{"compound": "α-Ga2O3", "space_group": "R-3c, no. 167", "system": "P on the Ga site (P_Ga), charge +2", "method": "DFT (r2SCAN)", "distance from P to O (the 3 nearest O) [Å]": 1.68, "stretching force constant between P and O (the 3 nearest O) [eV/Å²]": 8.0, "distance from P to O (the 4th to 6th nearest O) [Å]": 1.84, "stretching force constant between P and O (the 4th to 6th nearest O) [eV/Å²]": -1.4}
{"compound": "monoclinic HfO2", "space_group": "P2_1/c, no. 14", "system": "P on the Hf site (P_Hf), charge -1, P relaxed off the site", "method": "DFT (PBEsol)", "distance from P to O (the 7th nearest O among the neighbors of P and of its starting site) [Å]": 2.76, "stretching force constant between P and O (the 7th nearest O among the neighbors of P and of its starting site) [eV/Å²]": -0.4}